DFT results

amorphous InGaZnO$_4$, Ga atom (neighbours O at 1.86, 1.87, 1.92 and 1.93 Å; nearest metal Zn at 2.98 Å; 2.33 Å from the defect) at an O vacancy (charge +2; the missing O was bonded to 2 Ga and 1 Zn; nearest metals Ga at 2.3 Å, Zn at 2.6 Å, Ga at 3.0 Å, Ga at 3.4 Å and Zn at 3.4 Å) by LAK ΔSCF on r2SCAN geometries (remark: not checked against measurements; a learned potential made the glass; without the cell's charged background, about 0.2 eV higher per unit of positive charge) → core-level Ga 2p binding-energy shift (relative to its element's mean in the defect-free film) 0.71 eV
β-Ga$_2$O$_3$ in C2/m, defect pair of Cl substituting for O and N substituting for O ($\mathrm{Cl_{O}}$–$\mathrm{N_{O}}$), charge 0, on the O site with 3 Ga at 1.84 to 1.94 Å and the O site with 4 Ga at 1.87 to 2.07 Å, atom: Ga with 4 O at 1.94 to 2.06 Å, 1 N at 1.96 Å and 1 Cl at 2.44 Å, 2.0 Å from the defect by HSE06 ΔSCF on r2SCAN geometries (remark: such values missed their lab check, which had only other elements) → core-level Ga 2p binding-energy shift (relative to the same site in the perfect crystal) -0.15 eV, core-level Ga 2p binding-energy shift (relative to the mean over Ga's sites in the perfect crystal) -0.19 eV